Computed values

ScZn2 (space group Imma), in the unit cell of TmZn2
functional: HSEsol
computed electronic band gap: 0.00 eV

Ga5BAs6 (space group Pmm2)
functional: r2SCAN
E_form: -0.33 eV per atom

MgYAlPb2 (space group P3m1)
functional: HSE03
lowest zone-center optical phonon frequency (negative if imaginary): 57.44 1/cm

Ga3AlAsSb3 (space group P3m1)
functional: HSE12s
computed electronic band gap: 0.00 eV